Computed values

crystal, symmetry, functional, result
VIrSn, F-43m, PET-OMat-S (machine-learned potential), "lowest Γ-point phonon frequency excluding acoustic modes (imaginary reported as negative) 182.7 cm-1; orientation-averaged phonon thermal conductivity at 300 K 8.007 W/mK; κ_l,avg (300 K, no isotope scattering) 8.071 W/mK"
rhombohedral InNSc₂, R3̄m, DFT-r2SCAN, lowest Γ-point phonon frequency excluding acoustic modes (imaginary reported as negative) 98.99 cm-1; ab-plane electron-phonon resistivity at 300 K 15.76 μΩ cm; phonon contribution to the c-axis resistivity at 300 K 43.58 μΩ cm; electron-phonon interaction constant lambda 0.327; electron MFP at 300 K 7.053 nm